Relaxed structures from a DFT study of Si(OEt)4 adsorbed on hydroxylated rutile SnO2(110), with 4.7 terminal OH and 4.7 bridging OH per nm²

They can include metastable forms and reference structures, such as a clean host or a free molecule. Learned potentials proposed many of the starting structures, and made any amorphous part.

A slab (C8H44O112SiSn48), relaxed in r2SCAN+rVV10 with the first 90 atoms held:
213
Lattice="11.7086 0 0 4.0184 10.9974 0 0 0 39" pbc="T T F"
H 0.828 0.143 5.003
H 3.453 1.976 5.006
H 6.062 3.806 5
H 8.692 5.643 5.003
H 11.317 7.475 5.007
H 13.927 9.304 5.001
O 2.922 1.295 5.444
O 5.537 3.125 5.444
O 8.164 4.962 5.444
O 10.786 6.794 5.445
O 13.402 8.622 5.445
O 4.319 10.459 5.444
H 6.565 1.755 5.693
H 9.187 3.588 5.692
H 11.807 5.422 5.694
H 2.718 7.256 5.695
H 5.341 9.089 5.694
H 7.963 10.921 5.693
O 7.095 1.01 6.107
O 9.716 2.843 6.107
O 12.337 4.676 6.109
O 3.249 6.51 6.108
O 5.871 8.343 6.108
O 8.492 10.176 6.108
O 9.669 0.12 7.24
O 12.29 1.953 7.241
O 3.202 3.786 7.242
O 5.824 5.619 7.24
O 8.445 7.452 7.241
O 11.066 9.284 7.242
Sn 2.659 1.777 7.392
Sn 5.279 3.61 7.392
Sn 7.901 5.443 7.391
Sn 10.522 7.275 7.392
Sn 13.143 9.109 7.392
Sn 4.056 10.942 7.392
Sn 8.5 1.793 7.465
Sn 11.122 3.626 7.466
Sn 2.034 5.459 7.466
Sn 4.655 7.292 7.465
Sn 7.277 9.125 7.465
Sn 9.898 10.958 7.466
O 4.719 1.633 7.638
O 7.339 3.466 7.635
O 9.961 5.299 7.638
O 12.582 7.132 7.638
O 3.494 8.965 7.635
O 6.116 10.798 7.637
O 7.262 0.776 8.745
O 9.883 2.609 8.745
O 12.504 4.442 8.746
O 3.417 6.274 8.745
O 6.038 8.107 8.745
O 8.659 9.94 8.746
O 11.658 0.071 9.449
O 2.571 1.904 9.449
O 5.192 3.738 9.449
O 7.813 5.571 9.449
O 10.434 7.403 9.45
O 13.056 9.236 9.45
Sn 1.314 0.911 10.747
O 5.114 1.058 10.712
Sn 3.936 2.744 10.747
O 7.735 2.891 10.712
Sn 6.556 4.577 10.747
O 10.356 4.724 10.713
Sn 9.178 6.41 10.747
O 12.977 6.557 10.713
Sn 11.799 8.243 10.747
O 3.89 8.39 10.713
Sn 14.42 10.076 10.748
O 6.511 10.223 10.714
Sn 7.173 0.904 10.802
Sn 9.794 2.737 10.802
Sn 12.415 4.57 10.802
Sn 3.328 6.403 10.802
Sn 5.949 8.236 10.802
Sn 8.57 10.069 10.803
O 9.226 0.759 10.857
O 11.847 2.592 10.857
O 2.76 4.425 10.857
O 5.381 6.258 10.858
O 8.002 8.091 10.858
O 10.623 9.924 10.857
O 2.657 1.782 12.054
O 5.278 3.615 12.054
O 7.899 5.448 12.054
O 10.52 7.28 12.055
O 13.141 9.114 12.055
O 4.054 10.947 12.054
O 7.125 0.977 12.848
O 9.746 2.809 12.849
O 12.364 4.641 12.849
O 3.276 6.476 12.847
O 5.897 8.309 12.847
O 8.519 10.141 12.847
O 9.642 0.164 14.044
O 12.263 1.997 14.046
O 3.178 3.832 14.042
O 5.795 5.663 14.04
O 8.417 7.496 14.043
O 11.04 9.33 14.043
Sn 11.695 0.02 14.1
Sn 2.608 1.854 14.099
Sn 5.229 3.685 14.101
Sn 7.849 5.518 14.1
Sn 10.47 7.351 14.1
Sn 13.091 9.184 14.101
Sn 5.845 0.013 14.152
O 4.667 1.699 14.188
Sn 8.47 1.847 14.155
O 7.288 3.531 14.19
Sn 11.086 3.679 14.162
O 9.908 5.365 14.189
Sn 13.708 5.511 14.153
O 12.53 7.198 14.193
Sn 4.62 7.343 14.152
O 3.442 9.03 14.194
Sn 7.241 9.177 14.153
O 6.064 10.864 14.191
O 7.214 0.848 15.45
O 8.609 10.012 15.448
O 9.832 2.677 15.459
O 12.461 4.514 15.451
O 3.366 6.35 15.454
O 5.983 8.18 15.45
O 11.605 0.144 16.157
O 2.52 1.985 16.155
O 5.143 3.815 16.159
O 7.753 5.649 16.154
O 10.382 7.484 16.154
O 13.001 9.316 16.161
O 5.053 1.115 17.245
O 10.308 4.793 17.22
O 7.692 2.956 17.267
O 12.928 6.623 17.268
O 3.838 8.453 17.281
O 6.452 10.283 17.256
Sn 1.283 0.964 17.429
Sn 3.906 2.794 17.439
Sn 6.527 4.625 17.444
Sn 9.145 6.458 17.43
Sn 11.762 8.293 17.437
Sn 14.386 10.128 17.436
Sn 7.12 0.976 17.499
Sn 9.741 2.82 17.527
Sn 12.361 4.644 17.507
Sn 3.278 6.473 17.511
Sn 5.901 8.306 17.504
Sn 8.516 10.142 17.503
O 9.203 0.806 17.685
O 11.822 2.632 17.658
O 2.731 4.468 17.671
O 5.353 6.301 17.676
O 7.975 8.133 17.653
O 10.593 9.963 17.669
O 2.688 1.739 18.794
O 5.308 3.576 18.795
O 7.931 5.421 18.79
O 10.55 7.24 18.794
O 13.174 9.073 18.803
O 4.092 10.902 18.797
H 3.218 0.987 19.2
H 5.853 2.83 19.208
H 8.473 4.683 19.219
H 11.085 6.486 19.195
H 13.705 8.318 19.201
H 4.626 10.153 19.199
O 6.82 1.477 19.41
O 9.572 3.432 19.443
O 12.066 5.114 19.453
O 3.004 6.947 19.467
O 5.656 8.79 19.462
O 8.211 10.592 19.454
H 11.439 4.468 19.82
H 7.618 9.926 19.835
H 6.324 0.83 19.934
H 2.459 6.266 19.888
H 5.148 8.098 19.909
H 9.207 2.811 20.103
H 10.228 0.746 20.554
H 5.857 5.653 20.569
H 12.669 10.972 20.708
H 9.898 9.431 21.047
C 9.409 0.547 21.248
O 8.866 1.827 21.606
O 6.889 3.45 21.638
H 4.834 3.625 21.591
C 5.762 5.568 21.652
H 11.463 9.349 21.873
O 6.337 0.857 21.995
H 4.851 6.086 21.959
C 10.385 9.438 22.024
C 5.694 4.115 22.061
H 6.621 6.059 22.113
H 14.338 9.823 22.145
Si 7.397 2.052 22.289
C 13.933 10.79 22.456
H 10.049 8.562 22.583
C 10.034 10.702 22.779
H 10.706 0.349 22.96
H 8.959 10.74 22.974
H 5.585 4.023 23.148
H 13.131 10.605 23.176
H 8.717 4.559 23.392
H 10.552 10.755 23.742
O 7.532 2.13 23.912
H 9.559 2.368 24.241
C 8.578 4.277 24.437
C 8.606 2.771 24.601
H 7.624 4.683 24.78
H 9.377 4.732 25.024
H 8.501 2.497 25.653

A slab (C8H44O112SiSn48), relaxed in r2SCAN+rVV10 with the first 90 atoms held:
213
Lattice="11.7086 0 0 4.0184 10.9974 0 0 0 39" pbc="T T F"
H 0.828 0.143 5.003
H 3.453 1.976 5.006
H 6.062 3.806 5
H 8.692 5.643 5.003
H 11.317 7.475 5.007
H 13.927 9.304 5.001
O 2.922 1.295 5.444
O 5.537 3.125 5.444
O 8.164 4.962 5.444
O 10.786 6.794 5.445
O 13.402 8.622 5.445
O 4.319 10.459 5.444
H 6.565 1.755 5.693
H 9.187 3.588 5.692
H 11.807 5.422 5.694
H 2.718 7.256 5.695
H 5.341 9.089 5.694
H 7.963 10.921 5.693
O 7.095 1.01 6.107
O 9.716 2.843 6.107
O 12.337 4.676 6.109
O 3.249 6.51 6.108
O 5.871 8.343 6.108
O 8.492 10.176 6.108
O 9.669 0.12 7.24
O 12.29 1.953 7.241
O 3.202 3.786 7.242
O 5.824 5.619 7.24
O 8.445 7.452 7.241
O 11.066 9.284 7.242
Sn 2.659 1.777 7.392
Sn 5.279 3.61 7.392
Sn 7.901 5.443 7.391
Sn 10.522 7.275 7.392
Sn 13.143 9.109 7.392
Sn 4.056 10.942 7.392
Sn 8.5 1.793 7.465
Sn 11.122 3.626 7.466
Sn 2.034 5.459 7.466
Sn 4.655 7.292 7.465
Sn 7.277 9.125 7.465
Sn 9.898 10.958 7.466
O 4.719 1.633 7.638
O 7.339 3.466 7.635
O 9.961 5.299 7.638
O 12.582 7.132 7.638
O 3.494 8.965 7.635
O 6.116 10.798 7.637
O 7.262 0.776 8.745
O 9.883 2.609 8.745
O 12.504 4.442 8.746
O 3.417 6.274 8.745
O 6.038 8.107 8.745
O 8.659 9.94 8.746
O 11.658 0.071 9.449
O 2.571 1.904 9.449
O 5.192 3.738 9.449
O 7.813 5.571 9.449
O 10.434 7.403 9.45
O 13.056 9.236 9.45
Sn 1.314 0.911 10.747
O 5.114 1.058 10.712
Sn 3.936 2.744 10.747
O 7.735 2.891 10.712
Sn 6.556 4.577 10.747
O 10.356 4.724 10.713
Sn 9.178 6.41 10.747
O 12.977 6.557 10.713
Sn 11.799 8.243 10.747
O 3.89 8.39 10.713
Sn 14.42 10.076 10.748
O 6.511 10.223 10.714
Sn 7.173 0.904 10.802
Sn 9.794 2.737 10.802
Sn 12.415 4.57 10.802
Sn 3.328 6.403 10.802
Sn 5.949 8.236 10.802
Sn 8.57 10.069 10.803
O 9.226 0.759 10.857
O 11.847 2.592 10.857
O 2.76 4.425 10.857
O 5.381 6.258 10.858
O 8.002 8.091 10.858
O 10.623 9.924 10.857
O 2.657 1.782 12.054
O 5.278 3.615 12.054
O 7.899 5.448 12.054
O 10.52 7.28 12.055
O 13.141 9.114 12.055
O 4.054 10.947 12.054
O 7.12 0.976 12.849
O 9.741 2.81 12.847
O 12.364 4.643 12.847
O 3.278 6.476 12.848
O 8.519 10.14 12.85
O 5.899 8.308 12.85
O 9.641 0.165 14.041
O 12.261 1.997 14.04
O 3.174 3.832 14.042
O 5.796 5.664 14.042
O 8.416 7.495 14.045
O 11.039 9.329 14.044
Sn 11.694 0.019 14.101
Sn 2.606 1.853 14.099
Sn 5.227 3.686 14.099
Sn 7.848 5.518 14.099
Sn 10.47 7.352 14.098
Sn 13.091 9.185 14.1
Sn 5.842 0.012 14.159
O 4.665 1.7 14.191
Sn 8.464 1.845 14.154
O 7.287 3.532 14.192
Sn 11.085 3.678 14.151
O 9.907 5.364 14.193
Sn 13.708 5.513 14.155
O 12.529 7.198 14.19
Sn 4.621 7.345 14.156
O 3.442 9.03 14.191
Sn 7.242 9.178 14.161
O 6.062 10.864 14.191
O 12.451 4.512 15.447
O 7.213 0.849 15.453
O 9.831 2.683 15.453
O 3.367 6.349 15.454
O 5.986 8.178 15.459
O 8.61 10.011 15.457
O 11.602 0.148 16.156
O 2.512 1.985 16.152
O 5.137 3.819 16.155
O 7.756 5.646 16.157
O 10.38 7.479 16.153
O 13.004 9.315 16.155
O 5.061 1.122 17.244
O 12.917 6.616 17.245
O 6.463 10.289 17.247
O 7.684 2.955 17.269
O 10.304 4.785 17.27
O 3.836 8.451 17.271
Sn 1.282 0.959 17.435
Sn 3.899 2.793 17.43
Sn 6.519 4.627 17.437
Sn 9.145 6.459 17.428
Sn 11.765 8.294 17.43
Sn 14.385 10.126 17.44
Sn 7.117 0.976 17.509
Sn 9.742 2.807 17.51
Sn 12.366 4.639 17.5
Sn 3.272 6.479 17.513
Sn 5.896 8.31 17.518
Sn 8.512 10.146 17.521
O 9.195 0.801 17.671
O 11.819 2.634 17.666
O 2.732 4.467 17.659
O 5.35 6.3 17.687
O 7.98 8.133 17.667
O 10.592 9.963 17.668
O 2.685 1.747 18.791
O 5.31 3.565 18.787
O 7.931 5.409 18.795
O 10.558 7.23 18.788
O 13.167 9.072 18.794
O 4.088 10.905 18.788
H 3.232 1.002 19.2
H 5.843 2.815 19.197
H 8.461 4.662 19.206
H 11.093 6.481 19.19
H 13.694 8.313 19.199
H 4.618 10.148 19.2
O 5.664 8.87 19.431
O 6.839 1.455 19.458
O 9.482 3.288 19.464
O 12.112 5.126 19.456
O 2.926 6.928 19.456
O 8.294 10.715 19.455
H 2.329 6.257 19.822
H 6.256 0.795 19.864
H 8.939 2.614 19.896
H 11.592 4.439 19.898
H 7.859 10.067 20.033
H 5.454 8.169 20.076
H 7.966 7.533 20.316
H 4.717 5.24 20.632
H 9.384 8.506 20.728
C 8.552 7.938 21.146
H 5.583 10.806 21.25
H 10.763 0.065 21.266
H 9.718 6.168 21.424
H 3.547 9.362 21.376
C 4.739 5.183 21.72
O 5.596 7.422 21.814
O 7.74 8.892 21.854
C 15.282 10.324 21.895
H 3.933 4.52 22.044
H 5.691 4.744 22.027
C 9.067 6.815 22.019
H 3.599 6.983 22.032
C 4.999 10.75 22.176
C 4.564 6.555 22.319
H 8.25 6.205 22.409
H 1.002 0.74 22.642
Si 6.426 8.492 22.73
H 14.728 10.226 22.831
H 9.641 7.203 22.861
O 5.627 9.852 23.094
H 4.623 6.523 23.41
O 6.741 7.762 24.144
H 8.359 9.907 24.631
H 9.121 8.424 25.225
C 6.972 8.435 25.383
C 8.313 9.135 25.402
H 6.163 9.149 25.561
H 6.926 7.667 26.159
H 8.476 9.61 26.371

A slab (C8H44O112SiSn48), relaxed in r2SCAN+rVV10 with the first 90 atoms held:
213
Lattice="11.7086 0 0 4.0184 10.9974 0 0 0 39" pbc="T T F"
H 0.828 0.143 5.003
H 3.453 1.976 5.006
H 6.062 3.806 5
H 8.692 5.643 5.003
H 11.317 7.475 5.007
H 13.927 9.304 5.001
O 2.922 1.295 5.444
O 5.537 3.125 5.444
O 8.164 4.962 5.444
O 10.786 6.794 5.445
O 13.402 8.622 5.445
O 4.319 10.459 5.444
H 6.565 1.755 5.693
H 9.187 3.588 5.692
H 11.807 5.422 5.694
H 2.718 7.256 5.695
H 5.341 9.089 5.694
H 7.963 10.921 5.693
O 7.095 1.01 6.107
O 9.716 2.843 6.107
O 12.337 4.676 6.109
O 3.249 6.51 6.108
O 5.871 8.343 6.108
O 8.492 10.176 6.108
O 9.669 0.12 7.24
O 12.29 1.953 7.241
O 3.202 3.786 7.242
O 5.824 5.619 7.24
O 8.445 7.452 7.241
O 11.066 9.284 7.242
Sn 2.659 1.777 7.392
Sn 5.279 3.61 7.392
Sn 7.901 5.443 7.391
Sn 10.522 7.275 7.392
Sn 13.143 9.109 7.392
Sn 4.056 10.942 7.392
Sn 8.5 1.793 7.465
Sn 11.122 3.626 7.466
Sn 2.034 5.459 7.466
Sn 4.655 7.292 7.465
Sn 7.277 9.125 7.465
Sn 9.898 10.958 7.466
O 4.719 1.633 7.638
O 7.339 3.466 7.635
O 9.961 5.299 7.638
O 12.582 7.132 7.638
O 3.494 8.965 7.635
O 6.116 10.798 7.637
O 7.262 0.776 8.745
O 9.883 2.609 8.745
O 12.504 4.442 8.746
O 3.417 6.274 8.745
O 6.038 8.107 8.745
O 8.659 9.94 8.746
O 11.658 0.071 9.449
O 2.571 1.904 9.449
O 5.192 3.738 9.449
O 7.813 5.571 9.449
O 10.434 7.403 9.45
O 13.056 9.236 9.45
Sn 1.314 0.911 10.747
O 5.114 1.058 10.712
Sn 3.936 2.744 10.747
O 7.735 2.891 10.712
Sn 6.556 4.577 10.747
O 10.356 4.724 10.713
Sn 9.178 6.41 10.747
O 12.977 6.557 10.713
Sn 11.799 8.243 10.747
O 3.89 8.39 10.713
Sn 14.42 10.076 10.748
O 6.511 10.223 10.714
Sn 7.173 0.904 10.802
Sn 9.794 2.737 10.802
Sn 12.415 4.57 10.802
Sn 3.328 6.403 10.802
Sn 5.949 8.236 10.802
Sn 8.57 10.069 10.803
O 9.226 0.759 10.857
O 11.847 2.592 10.857
O 2.76 4.425 10.857
O 5.381 6.258 10.858
O 8.002 8.091 10.858
O 10.623 9.924 10.857
O 2.657 1.782 12.054
O 5.278 3.615 12.054
O 7.899 5.448 12.054
O 10.52 7.28 12.055
O 13.141 9.114 12.055
O 4.054 10.947 12.054
O 7.122 0.977 12.848
O 9.742 2.809 12.848
O 12.365 4.643 12.847
O 3.278 6.476 12.848
O 5.9 8.308 12.849
O 8.52 10.14 12.849
O 9.642 0.166 14.042
O 12.261 1.997 14.042
O 3.176 3.832 14.043
O 5.796 5.663 14.043
O 8.417 7.496 14.045
O 11.04 9.33 14.044
Sn 11.694 0.02 14.102
Sn 2.607 1.853 14.099
Sn 5.228 3.686 14.101
Sn 7.849 5.518 14.099
Sn 10.471 7.352 14.098
Sn 13.093 9.185 14.1
Sn 5.845 0.013 14.156
O 4.666 1.7 14.191
Sn 8.466 1.846 14.155
O 7.287 3.531 14.191
Sn 11.086 3.678 14.152
O 9.908 5.364 14.193
Sn 13.709 5.513 14.154
O 12.53 7.198 14.188
Sn 4.622 7.345 14.154
O 3.443 9.031 14.191
Sn 7.242 9.178 14.159
O 6.063 10.864 14.19
O 12.453 4.511 15.447
O 7.212 0.851 15.454
O 9.831 2.684 15.454
O 3.367 6.35 15.453
O 5.986 8.178 15.456
O 8.612 10.014 15.453
O 11.602 0.148 16.16
O 2.515 1.985 16.154
O 5.141 3.816 16.158
O 7.758 5.643 16.157
O 10.383 7.479 16.151
O 13.007 9.316 16.156
O 12.917 6.616 17.24
O 6.463 10.29 17.237
O 5.063 1.123 17.256
O 7.684 2.955 17.274
O 10.306 4.785 17.268
O 3.84 8.453 17.277
Sn 1.284 0.959 17.435
Sn 3.9 2.794 17.433
Sn 6.521 4.629 17.441
Sn 9.147 6.459 17.425
Sn 11.767 8.295 17.428
Sn 14.388 10.125 17.445
Sn 7.12 0.977 17.512
Sn 9.744 2.808 17.512
Sn 12.367 4.64 17.499
Sn 3.273 6.48 17.511
Sn 5.901 8.311 17.514
Sn 8.515 10.145 17.513
O 9.198 0.802 17.672
O 11.821 2.634 17.666
O 2.733 4.467 17.657
O 5.35 6.301 17.683
O 7.985 8.133 17.651
O 10.594 9.966 17.666
O 2.688 1.744 18.793
O 5.307 3.573 18.797
O 7.932 5.414 18.795
O 10.558 7.237 18.785
O 13.167 9.071 18.794
O 4.092 10.904 18.797
H 3.228 0.995 19.2
H 5.839 2.822 19.204
H 8.463 4.669 19.21
H 11.094 6.488 19.187
H 13.693 8.312 19.2
H 4.617 10.155 19.216
O 5.699 8.851 19.434
O 6.848 1.457 19.461
O 9.487 3.293 19.464
O 12.115 5.13 19.454
O 2.92 6.922 19.45
O 8.264 10.666 19.454
H 2.316 6.255 19.812
H 6.293 0.786 19.885
H 8.95 2.617 19.901
H 11.598 4.444 19.9
H 7.746 10.004 19.939
H 5.521 8.107 20.043
H 8.155 7.632 20.291
H 4.788 5.413 20.699
H 9.448 8.61 20.998
C 8.647 7.906 21.229
H 9.961 6.211 21.271
H 3.536 9.046 21.254
H 14.828 10.763 21.375
O 5.728 7.019 21.504
H 5.598 10.427 21.592
C 5.015 5.785 21.698
C 9.201 6.671 21.907
C 15.232 9.909 21.923
H 3.106 6.716 22.034
O 7.708 8.623 22.045
H 8.419 5.93 22.089
H 5.685 5.074 22.19
C 4.917 10.221 22.426
C 3.75 5.974 22.505
H 3.206 5.028 22.564
Si 6.378 7.942 22.69
H 14.568 9.685 22.76
H 9.662 6.925 22.863
H 0.887 0.105 23.072
O 5.424 9.141 23.214
H 3.977 6.3 23.521
O 6.637 6.962 23.957
H 8.124 9.012 24.972
C 6.742 7.39 25.316
H 8.896 7.464 25.347
H 5.892 8.035 25.557
C 8.047 8.109 25.58
H 6.668 6.487 25.926
H 8.111 8.397 26.631

A slab (C8H44O112SiSn48), relaxed in r2SCAN+rVV10 with the first 90 atoms held:
213
Lattice="11.7086 0 0 4.0184 10.9974 0 0 0 39" pbc="T T F"
H 0.828 0.143 5.003
H 3.453 1.976 5.006
H 6.062 3.806 5
H 8.692 5.643 5.003
H 11.317 7.475 5.007
H 13.927 9.304 5.001
O 2.922 1.295 5.444
O 5.537 3.125 5.444
O 8.164 4.962 5.444
O 10.786 6.794 5.445
O 13.402 8.622 5.445
O 4.319 10.459 5.444
H 6.565 1.755 5.693
H 9.187 3.588 5.692
H 11.807 5.422 5.694
H 2.718 7.256 5.695
H 5.341 9.089 5.694
H 7.963 10.921 5.693
O 7.095 1.01 6.107
O 9.716 2.843 6.107
O 12.337 4.676 6.109
O 3.249 6.51 6.108
O 5.871 8.343 6.108
O 8.492 10.176 6.108
O 9.669 0.12 7.24
O 12.29 1.953 7.241
O 3.202 3.786 7.242
O 5.824 5.619 7.24
O 8.445 7.452 7.241
O 11.066 9.284 7.242
Sn 2.659 1.777 7.392
Sn 5.279 3.61 7.392
Sn 7.901 5.443 7.391
Sn 10.522 7.275 7.392
Sn 13.143 9.109 7.392
Sn 4.056 10.942 7.392
Sn 8.5 1.793 7.465
Sn 11.122 3.626 7.466
Sn 2.034 5.459 7.466
Sn 4.655 7.292 7.465
Sn 7.277 9.125 7.465
Sn 9.898 10.958 7.466
O 4.719 1.633 7.638
O 7.339 3.466 7.635
O 9.961 5.299 7.638
O 12.582 7.132 7.638
O 3.494 8.965 7.635
O 6.116 10.798 7.637
O 7.262 0.776 8.745
O 9.883 2.609 8.745
O 12.504 4.442 8.746
O 3.417 6.274 8.745
O 6.038 8.107 8.745
O 8.659 9.94 8.746
O 11.658 0.071 9.449
O 2.571 1.904 9.449
O 5.192 3.738 9.449
O 7.813 5.571 9.449
O 10.434 7.403 9.45
O 13.056 9.236 9.45
Sn 1.314 0.911 10.747
O 5.114 1.058 10.712
Sn 3.936 2.744 10.747
O 7.735 2.891 10.712
Sn 6.556 4.577 10.747
O 10.356 4.724 10.713
Sn 9.178 6.41 10.747
O 12.977 6.557 10.713
Sn 11.799 8.243 10.747
O 3.89 8.39 10.713
Sn 14.42 10.076 10.748
O 6.511 10.223 10.714
Sn 7.173 0.904 10.802
Sn 9.794 2.737 10.802
Sn 12.415 4.57 10.802
Sn 3.328 6.403 10.802
Sn 5.949 8.236 10.802
Sn 8.57 10.069 10.803
O 9.226 0.759 10.857
O 11.847 2.592 10.857
O 2.76 4.425 10.857
O 5.381 6.258 10.858
O 8.002 8.091 10.858
O 10.623 9.924 10.857
O 2.657 1.782 12.054
O 5.278 3.615 12.054
O 7.899 5.448 12.054
O 10.52 7.28 12.055
O 13.141 9.114 12.055
O 4.054 10.947 12.054
O 7.13 0.97 12.845
O 12.36 4.64 12.846
O 3.276 6.479 12.846
O 5.895 8.311 12.846
O 8.523 10.133 12.846
O 9.756 2.802 12.851
O 9.643 0.163 14.046
O 3.177 3.83 14.04
O 5.798 5.668 14.03
O 11.039 9.33 14.049
Sn 5.849 0.015 14.143
Sn 11.697 0.018 14.101
Sn 8.47 1.844 14.145
Sn 2.614 1.855 14.103
O 12.265 1.997 14.065
Sn 5.234 3.685 14.099
Sn 7.844 5.511 14.116
Sn 13.71 5.51 14.148
Sn 10.469 7.348 14.098
O 8.412 7.491 14.063
Sn 7.239 9.176 14.146
Sn 13.094 9.182 14.1
O 4.672 1.692 14.174
O 7.295 3.525 14.172
Sn 11.084 3.678 14.165
O 9.903 5.362 14.192
O 12.528 7.198 14.191
Sn 4.622 7.343 14.156
O 3.444 9.03 14.19
O 6.066 10.865 14.193
O 12.453 4.521 15.44
O 3.366 6.351 15.447
O 8.605 10.025 15.44
O 7.21 0.866 15.453
O 9.81 2.679 15.467
O 5.984 8.197 15.452
O 5.18 3.789 16.13
O 11.608 0.14 16.161
O 2.57 1.959 16.164
O 7.738 5.588 16.186
O 10.372 7.481 16.151
O 13.003 9.323 16.156
O 10.305 4.787 17.209
O 5.096 1.109 17.331
O 12.93 6.627 17.256
O 3.835 8.451 17.271
O 6.478 10.287 17.294
Sn 1.296 0.966 17.424
Sn 3.929 2.824 17.449
O 7.683 2.91 17.438
Sn 9.134 6.441 17.421
Sn 11.768 8.28 17.424
Sn 14.391 10.117 17.441
Sn 7.133 0.957 17.503
Sn 9.763 2.808 17.528
Sn 6.484 4.6 17.527
Sn 12.357 4.651 17.495
Sn 3.284 6.464 17.507
Sn 5.898 8.31 17.512
Sn 8.53 10.124 17.477
O 11.84 2.629 17.61
O 2.7 4.477 17.625
O 10.611 9.959 17.635
O 9.191 0.789 17.724
O 5.356 6.325 17.655
O 7.978 8.128 17.657
O 2.671 1.765 18.802
O 5.208 3.65 18.753
O 7.946 5.419 18.82
O 10.545 7.236 18.784
O 13.17 9.059 18.794
O 4.101 10.906 18.79
H 8.477 4.688 19.244
H 11.079 6.485 19.189
H 13.702 8.306 19.196
H 4.634 10.157 19.199
H 3.194 1.057 19.25
O 9.701 3.38 19.446
O 12.06 5.102 19.446
O 3.008 6.955 19.459
O 5.629 8.779 19.468
O 8.374 10.59 19.451
O 6.714 0.97 19.643
H 5.835 0.502 19.688
H 11.419 4.45 19.784
H 2.481 6.271 19.896
H 5.066 8.104 19.875
H 5.124 2.921 20.034
H 7.979 9.87 19.959
H 9.386 2.677 20.066
H 10.081 0.254 20.519
H 2.919 3.946 20.632
O 5.055 2.279 20.84
H 12.582 10.516 21.029
O 8.665 1.592 21.119
Si 7 1.819 21.128
H 4.353 4.906 21.05
H 10.335 9.481 21.162
C 9.281 0.311 21.262
O 7.094 3.457 21.268
C 3.632 4.178 21.427
H 7.331 6.08 21.387
H 9.002 4.228 21.544
C 4.333 2.931 21.91
H 4.694 0.218 21.952
C 8.044 4.169 22.067
C 10.043 9.543 22.213
H 3.615 2.199 22.29
H 3.082 4.627 22.257
C 7.494 5.553 22.329
O 6.603 0.889 22.411
H 9.239 8.821 22.381
C 9.572 10.939 22.569
C 9.841 0.143 22.657
H 5.045 3.165 22.704
H 14.359 10.173 22.75
H 10.898 9.255 22.826
H 10.57 0.927 22.871
H 6.543 5.498 22.864
H 8.197 6.129 22.934
H 8.215 3.63 23.005
H 9.043 0.199 23.397
H 9.261 10.982 23.617
